Computed values

removal of one bromine atom from an isolated GeBr4 molecule to leave GeBr3 / CCSD(T)//ωB97X-D3(BJ) (remark: not checked against measurements) / 0 K bond dissociation energy: 3.09 eV
dissociation of gaseous TiF2(OH) into TiF2 and OH / r²SCAN-D4//ωB97X-D3(BJ) (remark: not checked against measurements) / 0 K bond dissociation energy: 5.19 eV
gas-phase dissociation GeF4(py) → GeF4 + pyridine, py: pyridine / B2GP-PLYP-D3(BJ)//ωB97X-D3(BJ) (remark: not checked against measurements) / 0 K bond dissociation energy: 0.82 eV
removal of one fluorine atom from an isolated SiFBr3 molecule to leave SiBr3 / ωB97M-V//ωB97X-D3(BJ) (remark: not checked against measurements) / 0 K bond dissociation energy: 6.43 eV
removal of one hydrogen atom from an isolated RuHCl2 molecule to leave RuCl2 / r²SCAN-D4//ωB97X-D3(BJ) (remark: not checked against measurements) / 0 K bond dissociation energy: 2.45 eV
gas-phase dissociation Zn(tBu) → Zn + tBu / ωB97M-V//ωB97X-D3(BJ) (remark: not checked against measurements) / 0 K bond dissociation energy: 0.20 eV
dissociation of gaseous Ir(PF3)2 into Ir(PF3) and PF3 / r²SCAN-D4//ωB97X-D3(BJ) (remark: not checked against measurements) / 0 K bond dissociation energy: 1.77 eV
removal of one chlorine atom from an isolated PtOCl2 molecule to leave PtOCl / PBE0-D3(BJ)//ωB97X-D3(BJ) (remark: not checked against measurements; a ground state's spin is unsure) / 0 K bond dissociation energy: 2.22 eV
gas-phase dissociation Ir(MeCp)(cod) → Ir(MeCp) + cod, cod: 1,5-cyclooctadiene / B2GP-PLYP-D3(BJ)//ωB97X-D3(BJ) (remark: not checked against measurements) / 0 K bond dissociation energy: 5.71 eV
the gas-phase dissociation Mn(OAc)2 → Mn(OAc) + OAc / B2GP-PLYP-D3(BJ)//ωB97X-D3(BJ) (remark: not checked against measurements) / 0 K bond dissociation energy: 4.83 eV
removal of one fluorine atom from an isolated SiFCl molecule to leave SiCl / B2GP-PLYP-D3(BJ)//ωB97X-D3(BJ) (remark: not checked against measurements) / 0 K bond dissociation energy: 6.28 eV
removal of one iodine atom from an isolated CH2I molecule to leave CH2 / r²SCAN-D4//ωB97X-D3(BJ) (remark: not checked against measurements) / 0 K bond dissociation energy: 2.77 eV